Simulation summary

compound; symmetry; functional; volume per atom [Å³ per atom]
LiAlB₄C₄; Cmce; r²SCAN; 8.7
CTeO₅; P4/nmm; r2SCAN+rVV10; 14.1